Calculated properties

Mg14HfAl (Amm2); r2SCAN; avg. Bader charge (Mg) 0.55 e; avg. Bader charge (Hf) -4.28 e; avg. Bader charge (Al) -2.54 e
Br<sub>8</sub>Mg<sub>3</sub>Rb<sub>2</sub> (C2/m, monoclinic); r2SCAN+rVV10; avg. Bader charge (Rb) 0.86 e; avg. Bader charge (Mg) 1.72 e; avg. Bader charge (Br) -0.86 e
Cd<sub>2</sub>MgTe<sub>3</sub> (Cc, monoclinic); r2SCAN+rVV10; avg. Bader charge (Mg) 1.60 e; avg. Bader charge (Cd) 0.61 e; avg. Bader charge (Te) -0.94 e
α-MnS (Fm-3m); r2SCAN; avg. Bader charge (Mn) 1.28 e; avg. Bader charge (S) -1.28 e